Compound; Case; Method; Remark; Result
C2H5 adsorbed on Al/Co-terminated CoAl(110); -; optB88-vdW//rev-vdW-DF2; the same calculation in rev-vdW-DF2 missed its lab check; E_f (vs. CH4(g), H2(g)) 1.01 eV
SiOC(CH3)(CHC(CH3)(O)) adsorbed on Rh(111); -; optB88-vdW//rev-vdW-DF2; the same calculation in rev-vdW-DF2 missed its lab check; formation energy (gas-phase reference states: CH4, H2O, SiH4, H2) 2.34 eV
adsorbed cyclo-C(CC)CCH(O)CHCHCH on the (111) surface of molybdenum; -; rev-vdW-DF2; this method missed its lab check; formation energy (gas-phase references: CH4, H2O, H2) 6.71 eV
SiH2Cl adsorbed on Si-terminated hexagonal MoSi2(10-11); -; rev-vdW-DF2; "this method missed its lab check; a pose with a barely broken bond is lower; some starts fell apart, so it may be short-lived"; formation energy (gas-phase references: SiH4, HCl, H2) -1.59 eV
adsorbed SiIOH on Si-terminated Mo3Si(110); -; RPBE//rev-vdW-DF2; the same calculation in rev-vdW-DF2 missed its lab check; formation energy (gas-phase reference states: H2O, SiH4, HI, H2) -1.78 eV
an O vacancy near the interface of Hf0.5Zr0.5O2/SiO2 on Si(001); 1.8 Å into the amorphous Hf0.5Zr0.5O2 from interface 3, the second interface of SiO2 with Hf0.5Zr0.5O2, at a site bonded to 1 Hf + 1 Si, Fermi level at the VBM of Si, against O2 molecules; HSE06; "one site in one model; not converged with the cell's size; not checked against measurements"; ΔHf (q = +1) 7.15 eV
Al(CH3) on Al/Ni-terminated NiAl(110) in the presence of preadsorbed CH (6.4 × 10¹⁴ cm⁻²); 0.94 nm² surface supercell; rev-vdW-DF2; "this method missed its lab check on clean surfaces; the layer has a lower arrangement that the search missed"; "formation energy, ΔE_form, using solid Al, CH4 gas and H2 gas as references -0.53 eV; adsorption energy relative to that on the clean surface (positive = destabilized) -0.22 eV"
Ti(N(CH3)2)(NH3) adsorbed on N/Ti-terminated TiN(100); -; rev-vdW-DF2; this method missed its lab check; ΔEf [Ti(s), CH4(g), NH3(g), H2(g) reference] 0.94 eV